Q: What does r2SCAN+rVV10 give for La6BiAs2Se3 [C2/m]?
A: The Fermi-level density of states is 0.40 per eV per atom.